Relaxed structures from a DFT study of N on Sb's site in Al2SbAs (P-4m2)

They can include metastable forms and reference structures, such as a clean host or a free molecule. Learned potentials proposed many of the starting structures, and made any amorphous part.

A periodic cell (Al24As12NSb11), relaxed in r2SCAN+rVV10:
48
Lattice="-4.1789 -8.3578 -5.9181 4.1789 -8.3578 5.9181 -8.3578 4.1789 5.9181" pbc="T T T"
As -6.197 -6.351 -3.096
Al -6.308 -4.241 -1.688
Al -2.138 -4.247 -1.68
Al -2.087 -12.465 -1.649
Al -6.285 -8.365 -1.632
Al -2.109 -8.381 -1.612
Sb -8.479 -4.206 -0.067
Sb -4.162 -12.524 0.013
Sb -4.211 -8.4 0.03
Sb 0.009 -8.359 0.017
Sb -4.233 -4.184 -0.028
Sb -0.046 -4.099 0.002
Al -0.018 -15.065 1.193
Al -0.018 -1.651 1.186
Al -8.355 -6.252 1.585
Al -4.166 -6.275 1.584
Al -8.355 -2.135 1.572
Al -4.176 -2.079 1.587
Al -4.239 -10.485 1.681
Al 0.062 -10.462 1.67
Al 0.071 -6.253 1.666
As -10.538 -6.195 2.805
As -10.546 -2.191 2.811
As -1.992 -2.008 2.806
As -2.08 -10.449 2.967
As -6.258 -6.268 2.959
As -2.061 -6.258 2.961
As -6.271 -2.1 2.953
As -6.351 -10.534 3.111
As 2.189 -6.328 3.104
Al -2.017 -4.109 4.241
Al -6.244 -8.356 4.328
Al -1.983 -8.352 4.329
Al -6.247 -4.181 4.331
Al -6.313 -0.001 4.312
Al -6.734 -12.531 4.702
Al 2.53 -8.344 4.713
Sb -8.343 -8.438 5.931
Sb -4.11 -8.36 5.928
N 4.169 -8.356 5.915
Sb -4.115 -4.149 5.887
Sb -4.195 -0.002 5.91
Sb 0.135 -8.312 5.963
Al -4.157 -6.25 7.517
Al -4.167 -2.079 7.537
Al -0.061 -6.227 7.599
As -6.174 -6.19 9.008
As -2.182 -6.174 9.024

A periodic cell (Al24As12NSb11, charge +2), relaxed in r2SCAN+rVV10:
48
Lattice="-4.1789 -8.3578 -5.9181 4.1789 -8.3578 5.9181 -8.3578 4.1789 5.9181" pbc="T T T"
As -6.172 -6.395 -3.153
Al -6.237 -4.271 -1.822
Al -6.342 -8.361 -1.643
Al -2 -12.947 -1.19
Al -2.19 -8.391 -1.24
Al -2.074 -3.724 -1.225
Sb -8.393 -4.238 -0.274
Sb -4.228 -12.503 0.038
Sb -4.3 -4.212 -0.001
Sb -4.371 -8.395 0.138
Sb 0.095 -4.067 0.142
Al -0.024 -15.184 1.149
Al -0.056 -1.555 1.155
Al -8.304 -6.161 1.488
Al -8.278 -2.264 1.453
Al -4.2 -2.064 1.595
Al -4.251 -10.491 1.742
Al 0.044 -10.423 1.716
Al -4.194 -6.267 1.652
Al 0.028 -6.253 1.744
As -10.508 -5.518 2.572
As -10.485 -2.911 2.554
As -2.005 -1.997 2.796
As -6.295 -2.108 2.947
As -2.076 -10.432 2.965
As -2.092 -6.266 3
As -6.306 -6.239 2.984
As -6.372 -10.533 3.121
Al -2.041 -4.097 4.215
Al -6.242 -8.353 4.304
Al -6.249 -4.161 4.335
Al -6.322 -0.004 4.278
Al -2.017 -8.366 4.367
Al -6.744 -12.549 4.657
Al 2.508 -8.339 4.673
Sb -4.155 -8.39 5.948
Sb 0.121 -8.327 5.939
Sb -4.121 -4.145 5.881
Sb -4.25 0.012 5.924
Sb -8.295 -4.154 6
Sb -8.176 -8.467 6.093
Al -4.126 -6.259 7.49
Al -4.14 -2.075 7.519
Al -0.067 -6.262 7.588
As -2.183 -6.191 9.002
As -6.158 -6.114 8.97
As -6.155 -2.189 8.994
N -4.23 -4.188 11.727

A periodic cell (Al24As12NSb11, charge -2), relaxed in r2SCAN+rVV10 with forces of up to 0.18 eV/Å left:
48
Lattice="-4.1789 -8.3578 -5.9181 4.1789 -8.3578 5.9181 -8.3578 4.1789 5.9181" pbc="T T T"
N -4.186 -8.356 -5.598
As -2.143 -10.381 -3.036
As -6.229 -6.326 -3.039
Al -2.146 -4.207 -1.669
Al -2.079 -12.492 -1.644
Al -6.308 -8.357 -1.607
Al -2.07 -8.349 -1.604
Al -6.4 -4.225 -1.64
Sb -8.652 -4.199 -0.136
Sb -4.149 -12.529 0.026
Sb -4.191 -8.37 0
Sb 0.014 -8.349 0.039
Sb -4.267 -4.182 -0.032
Sb -0.054 -4.009 -0.005
Al -0.005 -15.098 1.358
Al -0.013 -1.61 1.361
Al -8.388 -6.221 1.542
Al -8.369 -2.148 1.517
Al -4.17 -2.045 1.547
Al 0.053 -10.533 1.621
Al -4.183 -6.263 1.59
Al 0.056 -6.173 1.623
Al -4.218 -10.444 1.653
As -6.286 -6.253 2.947
As -10.494 -2.146 2.861
As -6.279 -2.105 2.926
As -2.042 -2.039 2.878
As -2.074 -10.458 2.954
As 2.132 -10.41 3.04
As -2.066 -6.251 2.955
As -6.295 -10.496 3.065
As 2.125 -6.28 3.051
Al -6.225 -8.365 4.302
Al -1.912 -8.36 4.333
Al -6.25 -4.172 4.331
Al -2.043 -4.132 4.301
Al -6.315 -0.003 4.286
Al -7.054 -12.55 4.553
Al 2.882 -8.359 4.577
Sb 0.318 -8.347 5.829
Sb -8.331 -8.517 5.916
Sb -4.075 -8.351 5.894
Sb -4.144 -4.165 5.931
Sb -4.218 -0.02 5.921
Al -0.024 -6.326 7.518
Al -4.156 -6.284 7.552
Al -4.174 -2.079 7.58
As -2.102 -6.248 8.944

A periodic cell (Al24As12NSb11, charge -1, atomic moments summing to 0.3 μB), relaxed in r2SCAN+rVV10 with forces of up to 0.33 eV/Å left:
48
Lattice="-4.1789 -8.3578 -5.9181 4.1789 -8.3578 5.9181 -8.3578 4.1789 5.9181" pbc="T T T"
N -4.179 -8.356 -5.797
As -6.221 -6.341 -3.064
Al -6.361 -4.233 -1.659
Al -2.141 -4.227 -1.663
Al -2.08 -12.478 -1.639
Al -6.299 -8.359 -1.614
Al -2.083 -8.364 -1.597
Sb -8.578 -4.203 -0.102
Sb -4.157 -12.527 0.017
Sb -4.201 -8.384 0.015
Sb 0.017 -8.355 0.036
Sb -4.255 -4.185 -0.03
Sb -0.048 -4.054 0.004
Al -0.007 -15.086 1.281
Al -0.011 -1.626 1.279
Al -8.363 -2.14 1.543
Al 0.06 -10.499 1.648
Al -4.176 -6.269 1.587
Al -8.372 -6.235 1.565
Al 0.066 -6.212 1.648
Al -4.175 -2.059 1.561
Al -4.228 -10.465 1.663
As -10.513 -2.17 2.845
As -2.022 -2.019 2.845
As -10.513 -6.196 2.854
As -6.274 -2.101 2.938
As -2.077 -10.456 2.959
As -6.273 -6.262 2.955
As -2.062 -6.254 2.958
As -6.327 -10.515 3.085
As 2.165 -10.392 3.068
As 2.165 -6.3 3.078
Al -6.238 -8.362 4.317
Al -1.95 -8.357 4.329
Al -6.251 -4.176 4.33
Al -2.032 -4.12 4.271
Al -6.317 -0.003 4.303
Al -6.897 -12.542 4.623
Al 2.711 -8.351 4.634
Sb -8.336 -8.478 5.928
Sb -4.095 -8.355 5.909
Sb 0.234 -8.331 5.881
Sb -4.134 -4.155 5.906
Sb -4.21 -0.009 5.916
Al -4.158 -6.266 7.529
Al -0.044 -6.28 7.55
Al -4.169 -2.078 7.553
As -2.146 -6.214 8.981

A periodic cell (Al48As24NSb23), relaxed in r2SCAN+rVV10:
96
Lattice="0 8.3578 11.8363 8.3578 -12.5367 0 8.3578 12.5367 0" pbc="T T T"
Sb 8.352 -8.521 0.013
N 16.708 0.001 0
Sb 4.16 4.168 0.006
Sb 12.542 4.165 0.007
Sb 8.351 4.251 0.017
Sb 8.352 8.525 0.004
Al 8.351 -10.913 1.226
Al 8.349 10.909 1.216
Al 8.353 -6.367 1.589
Al 4.166 -2.064 1.592
Al 8.35 -2.111 1.581
Al 12.536 -2.063 1.593
Al 4.165 2.067 1.606
Al 8.352 2.124 1.605
Al 12.536 2.064 1.607
Al 4.168 6.277 1.577
Al 12.532 6.277 1.576
Al 8.349 6.383 1.599
As 1.998 1.98 2.841
As 14.703 1.987 2.842
As 6.347 10.542 2.823
As 10.354 10.54 2.82
As 6.263 -6.292 2.944
As 10.438 -6.291 2.949
As 10.44 -2.09 2.949
As 6.26 -2.09 2.951
As 6.253 2.106 2.979
As 10.449 2.109 2.982
As 6.254 6.304 2.953
As 10.444 6.309 2.952
Al 2.03 4.106 4.243
Al 14.673 4.11 4.247
Al 6.304 8.439 4.249
Al 10.396 8.441 4.249
Al 6.273 -4.189 4.314
Al 10.428 -4.187 4.316
Al 2.097 -0.023 4.32
Al 6.26 -0.003 4.334
Al 10.439 -0.004 4.332
Al 14.604 -0.018 4.321
Al 6.239 4.216 4.345
Al 10.458 4.221 4.344
Sb 8.351 -4.175 5.93
Sb 8.351 -0.015 5.93
Sb 4.103 4.2 5.914
Sb 8.349 4.188 5.923
Sb 12.594 4.201 5.912
Sb 4.192 8.392 5.877
Sb 8.351 8.388 5.905
Sb 12.509 8.394 5.874
Sb 8.352 12.531 5.914
Sb 8.355 16.709 5.912
Sb 4.186 -0.045 5.958
Sb 12.513 -0.049 5.957
Al 8.347 -6.27 7.531
Al 4.167 2.091 7.501
Al 8.348 2.088 7.51
Al 12.529 2.09 7.498
Al 4.105 6.331 7.542
Al 8.354 6.29 7.506
Al 12.597 6.333 7.537
Al 8.354 10.456 7.531
Al 8.346 14.62 7.509
Al 8.353 -2.094 7.553
Al 4.106 10.393 7.597
Al 12.598 10.393 7.596
As 6.257 2.087 8.873
As 10.439 2.086 8.871
As 6.242 6.27 8.866
As 10.464 6.27 8.868
As 6.247 10.45 8.896
As 10.458 10.451 8.899
As 6.256 14.636 8.876
As 10.436 14.636 8.873
As 6.349 -2.183 9.02
As 10.353 -2.184 9.021
As 1.999 6.371 8.992
As 14.696 6.371 8.994
Al 6.281 -0.008 10.239
Al 10.421 -0.007 10.239
Al 2.062 4.199 10.225
Al 6.254 4.176 10.238
Al 10.443 4.175 10.238
Al 14.639 4.2 10.228
Al 6.195 8.355 10.243
Al 10.506 8.356 10.245
Al 6.255 12.551 10.255
Al 10.446 12.553 10.255
Al 1.628 8.357 10.623
Al 15.076 8.359 10.623
Sb 8.35 4.118 11.834
Sb 4.159 4.197 11.826
Sb 12.54 4.199 11.825
Sb 4.033 8.362 11.819
Sb 8.35 8.365 11.828
Sb 12.671 8.362 11.817

A periodic cell (Al48As24NSb23, charge -1, atomic moments summing to 0.3 μB), relaxed in r2SCAN+rVV10:
96
Lattice="0 8.3578 11.8363 8.3578 -12.5367 0 8.3578 12.5367 0" pbc="T T T"
Sb 8.354 -8.55 0.027
Sb 8.351 -4.24 0.003
Sb 4.158 4.171 0.009
Sb 12.547 4.169 0.009
Sb 8.354 4.258 0.018
Sb 8.353 8.565 0.017
N 8.35 12.538 0.124
Al 8.352 -10.94 1.308
Al 8.35 10.94 1.303
Al 8.354 -6.381 1.583
Al 8.353 -2.104 1.582
Al 4.157 -2.043 1.58
Al 12.546 -2.043 1.579
Al 4.153 2.047 1.584
Al 12.552 2.046 1.583
Al 8.353 2.12 1.595
Al 4.169 6.28 1.584
Al 12.537 6.278 1.583
Al 8.352 6.405 1.589
As 6.257 -2.083 2.944
As 10.447 -2.084 2.945
As 2.013 1.999 2.864
As 14.69 2 2.864
As 6.33 10.529 2.854
As 10.37 10.524 2.852
As 6.269 -6.287 2.953
As 10.437 -6.287 2.954
As 6.249 2.098 2.957
As 10.456 2.102 2.958
As 6.26 6.307 2.955
As 10.445 6.31 2.954
Al 6.273 -4.18 4.32
Al 10.432 -4.181 4.322
Al 2.102 -0.016 4.323
Al 6.259 0.002 4.326
Al 10.441 0.004 4.325
Al 14.604 -0.013 4.326
Al 2.044 4.112 4.255
Al 14.662 4.113 4.255
Al 6.245 4.206 4.326
Al 10.459 4.21 4.327
Al 6.289 8.434 4.267
Al 10.417 8.434 4.27
Sb 8.354 -8.36 5.906
Sb 8.352 -4.169 5.937
Sb 8.351 -0.013 5.92
Sb 4.125 4.196 5.908
Sb 8.351 4.192 5.915
Sb 12.58 4.198 5.907
Sb 4.19 8.387 5.9
Sb 8.352 8.384 5.907
Sb 12.519 8.388 5.899
Sb 8.355 12.527 5.919
Sb 4.185 -0.033 5.954
Sb 12.517 -0.033 5.951
Al 8.351 -6.273 7.538
Al 4.172 2.095 7.508
Al 8.35 2.092 7.505
Al 12.53 2.096 7.505
Al 4.109 6.307 7.546
Al 8.355 6.293 7.513
Al 12.597 6.309 7.544
Al 8.354 10.45 7.539
Al 8.348 14.623 7.506
Al 8.355 -2.083 7.565
Al 4.108 10.417 7.594
Al 12.599 10.417 7.596
As 6.265 2.095 8.88
As 10.436 2.094 8.876
As 6.245 6.276 8.871
As 10.464 6.275 8.873
As 6.247 10.447 8.9
As 10.458 10.447 8.902
As 6.261 14.633 8.882
As 10.435 14.632 8.878
As 6.334 -2.159 9.004
As 10.374 -2.159 9.004
As 2.018 6.348 8.973
As 14.684 6.35 8.976
Al 6.286 -0.008 10.239
Al 10.419 -0.007 10.236
Al 2.06 4.202 10.224
Al 6.253 4.184 10.243
Al 10.447 4.182 10.241
Al 14.642 4.204 10.226
Al 6.165 8.356 10.262
Al 10.54 8.357 10.262
Al 6.254 12.547 10.257
Al 10.45 12.549 10.255
Al 1.468 8.356 10.558
Al 15.236 8.358 10.558
Sb 4.157 4.199 11.833
Sb 12.544 4.2 11.83
Sb 3.948 8.359 11.773
Sb 8.353 8.365 11.819
Sb 12.757 8.36 11.773

A periodic cell (Al24As12NSb11), relaxed in HSE06:
48
Lattice="-4.1789 -8.3578 -5.9181 4.1789 -8.3578 5.9181 -8.3578 4.1789 5.9181" pbc="T T T"
As -6.204 -6.351 -3.09
Al -6.307 -4.239 -1.677
Al -2.136 -4.245 -1.672
Al -2.087 -12.47 -1.643
Al -6.281 -8.366 -1.626
Al -2.107 -8.38 -1.605
Sb -8.478 -4.205 -0.058
Sb -4.163 -12.521 0.011
Sb -4.209 -8.397 0.03
Sb 0.011 -8.359 0.015
Sb -4.229 -4.19 -0.029
Sb -0.041 -4.097 -0.003
Al -0.016 -15.067 1.193
Al -0.018 -1.649 1.185
Al -8.356 -6.255 1.58
Al -4.168 -6.275 1.581
Al -8.354 -2.13 1.565
Al -4.18 -2.083 1.578
Al -4.234 -10.482 1.674
Al 0.057 -10.463 1.662
Al 0.066 -6.25 1.657
As -10.532 -6.195 2.813
As -10.537 -2.191 2.816
As -2.001 -2.009 2.81
As -2.079 -10.451 2.971
As -6.261 -6.267 2.959
As -2.06 -6.257 2.959
As -6.272 -2.098 2.953
As -6.349 -10.527 3.108
As 2.179 -10.374 3.087
As 2.188 -6.325 3.097
Al -2.021 -4.113 4.25
Al -6.245 -8.354 4.332
Al -1.987 -8.35 4.333
Al -6.247 -4.18 4.333
Al -6.31 -0.001 4.317
Al -6.732 -12.532 4.706
Al 2.533 -8.345 4.716
Sb -8.342 -8.44 5.926
Sb -4.114 -8.355 5.928
N 4.171 -8.355 5.914
Sb -4.122 -4.149 5.889
Sb -4.194 -0.004 5.909
Sb 0.133 -8.318 5.961
Al -4.159 -6.249 7.516
Al -4.166 -2.079 7.533
Al -0.058 -6.229 7.586
As -2.179 -6.179 9.018

A periodic cell (Al24As12NSb11, charge -1, net moment 1 μB), relaxed in HSE06 with forces of up to 0.26 eV/Å left:
48
Lattice="-4.1789 -8.3578 -5.9181 4.1789 -8.3578 5.9181 -8.3578 4.1789 5.9181" pbc="T T T"
N -4.181 -8.357 -5.784
As -6.215 -6.338 -3.066
Al -6.358 -4.233 -1.656
Al -2.14 -4.222 -1.665
Al -2.082 -12.483 -1.64
Al -6.297 -8.359 -1.619
Al -2.085 -8.363 -1.603
Sb -8.577 -4.198 -0.108
Sb -4.157 -12.531 0.023
Sb -4.2 -8.386 0.014
Sb 0.015 -8.355 0.036
Sb -4.25 -4.181 -0.027
Sb -0.046 -4.049 -0.001
Al -0.007 -15.085 1.279
Al -0.011 -1.629 1.277
Al -8.368 -2.141 1.54
Al 0.058 -10.504 1.648
Al -4.178 -6.27 1.585
Al -8.375 -6.23 1.559
Al 0.064 -6.207 1.645
Al -4.175 -2.057 1.563
Al -4.228 -10.465 1.666
As -10.517 -2.164 2.845
As -2.021 -2.022 2.841
As -10.514 -6.2 2.852
As -6.28 -2.101 2.934
As -2.077 -10.456 2.963
As -6.277 -6.259 2.954
As -2.064 -6.255 2.957
As -6.328 -10.518 3.087
As 2.163 -10.391 3.067
As 2.161 -6.304 3.078
Al -6.236 -8.363 4.313
Al -1.945 -8.357 4.333
Al -6.249 -4.173 4.33
Al -2.031 -4.121 4.272
Al -6.315 0 4.295
Al -6.903 -12.542 4.635
Al 2.716 -8.352 4.644
Sb -8.335 -8.485 5.923
Sb -4.093 -8.357 5.906
Sb 0.238 -8.332 5.888
Sb -4.13 -4.16 5.911
Sb -4.209 -0.005 5.913
Al -4.157 -6.271 7.533
Al -0.041 -6.285 7.554
Al -4.172 -2.076 7.554
As -2.144 -6.208 8.982

A periodic cell (Al24As12NSb11, charge +2), relaxed in HSE06:
48
Lattice="-4.1789 -8.3578 -5.9181 4.1789 -8.3578 5.9181 -8.3578 4.1789 5.9181" pbc="T T T"
As -6.177 -6.398 -3.156
Al -6.244 -4.274 -1.821
Al -6.344 -8.36 -1.643
Al -2.011 -12.978 -1.171
Al -2.191 -8.388 -1.245
Al -2.079 -3.696 -1.204
Sb -8.398 -4.237 -0.28
Sb -4.312 -4.206 0.006
Sb -4.376 -8.396 0.143
Al -0.029 -15.188 1.147
Al -0.061 -1.552 1.151
Al -8.27 -2.268 1.44
Al -8.296 -6.154 1.477
Al -4.201 -2.064 1.598
Al -4.249 -10.493 1.744
Al 0.037 -10.429 1.718
Al -4.193 -6.265 1.651
Al 0.018 -6.25 1.745
As -10.478 -2.924 2.537
As -10.503 -5.498 2.551
As -2.009 -1.992 2.794
As -6.297 -2.106 2.947
As -2.079 -10.434 2.974
As -2.098 -6.27 3.011
As -6.304 -6.242 2.979
As -6.369 -10.54 3.12
Al -2.048 -4.094 4.213
Al -6.237 -8.359 4.297
Al -6.239 -4.163 4.33
Al -6.306 0.004 4.271
Al -2.01 -8.368 4.378
Al -6.747 -12.547 4.664
Al 2.506 -8.341 4.676
Sb -4.158 -8.393 5.945
Sb -4.117 -4.147 5.89
Sb -4.243 0.016 5.925
Sb 0.13 -8.326 5.954
Sb -8.287 -4.154 6
Sb -0.066 -4.15 5.966
Sb -8.172 -8.474 6.087
Sb -8.248 0.118 6.055
Al -4.118 -6.263 7.491
Al -4.136 -2.071 7.517
Al -0.067 -6.262 7.592
As -2.178 -6.18 9.005
As -6.158 -6.113 8.964
As -6.158 -2.195 8.986
N -4.236 -4.187 11.727

A periodic cell (Al24As12NSb11, charge -2), relaxed in HSE06 with forces of up to 0.22 eV/Å left:
48
Lattice="-4.1789 -8.3578 -5.9181 4.1789 -8.3578 5.9181 -8.3578 4.1789 5.9181" pbc="T T T"
N -4.186 -8.356 -5.585
As -6.228 -6.323 -3.041
Al -2.082 -12.497 -1.65
Al -2.145 -4.201 -1.671
Al -6.311 -8.353 -1.608
Al -2.064 -8.35 -1.607
Al -6.398 -4.225 -1.634
Sb -8.653 -4.197 -0.144
Sb -4.147 -12.54 0.028
Sb -4.186 -8.37 -0.004
Sb 0.015 -8.351 0.048
Sb -4.261 -4.174 -0.027
Sb -0.053 -4 -0.012
Al -0.004 -15.099 1.361
Al -0.012 -1.609 1.362
Al -8.387 -6.213 1.539
Al -8.375 -2.151 1.515
Al -4.17 -2.035 1.547
Al 0.055 -10.544 1.618
Al -4.216 -10.446 1.648
Al -4.184 -6.263 1.588
Al 0.057 -6.162 1.619
As -10.498 -6.204 2.88
As -10.496 -2.143 2.865
As -6.283 -2.106 2.921
As -2.041 -2.036 2.877
As -2.071 -10.461 2.954
As 2.127 -10.406 3.04
As -6.287 -6.254 2.95
As -2.065 -6.253 2.955
As -6.29 -10.502 3.062
As 2.118 -6.286 3.051
Al -6.229 -8.37 4.298
Al -1.913 -8.363 4.335
Al -6.251 -4.17 4.332
Al -2.042 -4.131 4.3
Al -6.316 0.002 4.277
Al -7.06 -12.548 4.565
Al 2.891 -8.36 4.59
Sb 0.32 -8.348 5.824
Sb -8.339 -8.527 5.908
Sb -4.079 -8.352 5.891
Sb -4.142 -4.168 5.938
Sb -4.223 -0.014 5.92
Al -0.023 -6.337 7.518
Al -4.156 -6.29 7.559
Al -4.176 -2.074 7.584
As -2.096 -6.239 8.944

A periodic cell (Al24As12NSb11), relaxed in DD-RSH-CAM:
48
Lattice="-4.1789 -8.3578 -5.9181 4.1789 -8.3578 5.9181 -8.3578 4.1789 5.9181" pbc="T T T"
As -6.202 -6.352 -3.093
Al -6.306 -4.241 -1.681
Al -2.137 -4.246 -1.675
Al -2.087 -12.469 -1.645
Al -6.281 -8.365 -1.627
Al -2.108 -8.38 -1.607
Sb -8.479 -4.205 -0.061
Sb -4.162 -12.521 0.012
Sb -4.21 -8.398 0.03
Sb 0.01 -8.359 0.016
Sb -4.23 -4.189 -0.029
Sb -0.043 -4.096 -0.001
Al -0.017 -15.071 1.189
Al -0.018 -1.645 1.182
Al -8.356 -6.254 1.581
Al -4.168 -6.275 1.581
Al -8.354 -2.131 1.566
Al -4.179 -2.082 1.579
Al -4.236 -10.484 1.677
Al 0.058 -10.463 1.663
Al 0.068 -6.251 1.659
As -10.535 -6.194 2.81
As -10.54 -2.192 2.813
As -1.998 -2.008 2.807
As -2.079 -10.451 2.97
As -6.26 -6.267 2.959
As -2.06 -6.257 2.959
As -6.272 -2.098 2.953
As -6.351 -10.529 3.11
As 2.18 -10.373 3.09
As 2.189 -6.327 3.1
Al -2.019 -4.111 4.247
Al -6.245 -8.354 4.332
Al -1.986 -8.35 4.332
Al -6.247 -4.18 4.332
Al -6.311 -0.001 4.316
Al -6.736 -12.532 4.709
Al 2.536 -8.345 4.719
Sb -8.343 -8.441 5.928
Sb -4.113 -8.355 5.928
N 4.17 -8.355 5.914
Sb -4.12 -4.149 5.888
Sb -4.194 -0.004 5.909
Sb 0.134 -8.316 5.961
Al -4.159 -6.248 7.517
Al -4.166 -2.08 7.535
Al -0.06 -6.228 7.589
As -2.181 -6.176 9.021

A periodic cell (Al24As12NSb11, charge -1, net moment 1 μB), relaxed in DD-RSH-CAM with forces of up to 0.18 eV/Å left:
48
Lattice="-4.1789 -8.3578 -5.9181 4.1789 -8.3578 5.9181 -8.3578 4.1789 5.9181" pbc="T T T"
N -4.182 -8.357 -5.79
As -6.213 -6.338 -3.07
Al -6.357 -4.235 -1.659
Al -2.139 -4.223 -1.666
Al -2.08 -12.482 -1.641
Al -6.297 -8.359 -1.622
Al -2.086 -8.363 -1.606
Sb -8.575 -4.198 -0.109
Sb -4.156 -12.532 0.023
Sb -4.2 -8.387 0.014
Sb 0.014 -8.355 0.035
Sb -4.25 -4.18 -0.027
Sb -0.048 -4.047 0.002
Al -0.007 -15.092 1.274
Al -0.011 -1.623 1.272
Al -8.369 -2.142 1.542
Al 0.06 -10.503 1.649
Al -4.177 -6.269 1.586
Al -8.375 -6.23 1.56
Al 0.066 -6.208 1.647
Al -4.175 -2.057 1.564
Al -4.23 -10.467 1.668
As -10.52 -2.163 2.842
As -2.017 -2.021 2.838
As -10.516 -6.201 2.85
As -6.28 -2.1 2.934
As -2.077 -10.457 2.963
As -6.276 -6.26 2.954
As -2.063 -6.255 2.957
As -6.33 -10.522 3.09
As 2.164 -10.388 3.071
As 2.162 -6.308 3.081
Al -6.237 -8.364 4.313
Al -1.944 -8.357 4.331
Al -6.249 -4.173 4.329
Al -2.03 -4.12 4.27
Al -6.317 0.001 4.295
Al -6.9 -12.542 4.64
Al 2.712 -8.352 4.65
Sb -8.335 -8.487 5.927
Sb -4.092 -8.358 5.905
Sb 0.236 -8.33 5.889
Sb -4.129 -4.16 5.911
Sb -4.21 -0.004 5.912
Al -4.158 -6.272 7.533
Al -0.042 -6.284 7.557
Al -4.172 -2.075 7.554
As -2.147 -6.204 8.985

A periodic cell (Al24As12NSb11, charge +2), relaxed in DD-RSH-CAM with forces of up to 0.10 eV/Å left:
48
Lattice="-4.1789 -8.3578 -5.9181 4.1789 -8.3578 5.9181 -8.3578 4.1789 5.9181" pbc="T T T"
As -6.175 -6.399 -3.161
Al -6.243 -4.276 -1.826
Al -6.346 -8.36 -1.646
Al -2.008 -12.967 -1.179
Al -2.193 -8.389 -1.242
Al -2.078 -3.707 -1.212
Sb -8.398 -4.238 -0.282
Sb -4.314 -4.207 0.004
Sb -4.382 -8.398 0.144
Al -0.028 -15.191 1.143
Al -0.06 -1.549 1.148
Al -8.272 -2.269 1.443
Al -8.299 -6.155 1.48
Al -4.2 -2.064 1.599
Al -4.251 -10.495 1.747
Al 0.039 -10.427 1.719
Al -4.192 -6.264 1.652
Al 0.019 -6.25 1.748
As -10.48 -2.922 2.54
As -10.506 -5.5 2.554
As -2.006 -1.991 2.791
As -6.297 -2.106 2.947
As -2.079 -10.433 2.973
As -2.098 -6.27 3.012
As -6.304 -6.242 2.979
As -6.371 -10.543 3.123
Al -2.046 -4.092 4.209
Al -6.238 -8.359 4.295
Al -6.237 -4.163 4.329
Al -6.308 0.004 4.269
Al -2.009 -8.368 4.378
Al -6.751 -12.547 4.668
Al 2.51 -8.341 4.679
Sb -4.159 -8.393 5.946
Sb -4.115 -4.146 5.889
Sb -4.245 0.016 5.925
Sb 0.132 -8.325 5.954
Sb -8.285 -4.153 5.999
Sb -0.065 -4.148 5.963
Sb -8.169 -8.473 6.09
Sb -8.247 0.116 6.057
Al -4.118 -6.262 7.492
Al -4.136 -2.071 7.519
Al -0.068 -6.26 7.594
As -2.179 -6.176 9.008
As -6.157 -6.113 8.965
As -6.157 -2.196 8.989
N -4.237 -4.187 11.728

A periodic cell (Al24As12NSb11, charge -2), relaxed in DD-RSH-CAM with forces of up to 0.18 eV/Å left:
48
Lattice="-4.1789 -8.3578 -5.9181 4.1789 -8.3578 5.9181 -8.3578 4.1789 5.9181" pbc="T T T"
N -4.186 -8.356 -5.592
As -6.226 -6.323 -3.044
Al -2.08 -12.497 -1.651
Al -2.145 -4.201 -1.671
Al -6.311 -8.353 -1.611
Al -2.064 -8.349 -1.61
Al -6.398 -4.227 -1.637
Sb -8.653 -4.196 -0.146
Sb -4.146 -12.541 0.029
Sb -4.187 -8.372 -0.004
Sb 0.014 -8.35 0.048
Sb -4.263 -4.173 -0.027
Sb -0.055 -3.997 -0.009
Al -0.004 -15.105 1.357
Al -0.012 -1.603 1.358
Al -8.387 -6.213 1.54
Al -8.376 -2.151 1.516
Al -4.17 -2.034 1.549
Al 0.056 -10.544 1.62
Al -4.183 -6.263 1.589
Al 0.058 -6.162 1.621
Al -4.217 -10.448 1.651
As -10.501 -6.205 2.878
As -10.499 -2.141 2.863
As -6.283 -2.105 2.922
As -2.038 -2.036 2.874
As -2.071 -10.461 2.953
As 2.128 -10.402 3.044
As -6.287 -6.254 2.95
As -2.064 -6.253 2.955
As -6.291 -10.506 3.066
As 2.12 -6.29 3.054
Al -6.229 -8.371 4.299
Al -1.911 -8.363 4.333
Al -6.251 -4.17 4.331
Al -2.041 -4.13 4.297
Al -6.318 0.003 4.277
Al -7.057 -12.549 4.569
Al 2.886 -8.36 4.594
Sb 0.32 -8.346 5.823
Sb -8.338 -8.53 5.911
Sb -4.077 -8.353 5.89
Sb -4.141 -4.168 5.938
Sb -4.224 -0.013 5.92
Al -0.024 -6.337 7.521
Al -4.157 -6.291 7.56
Al -4.176 -2.074 7.585
As -2.098 -6.235 8.947
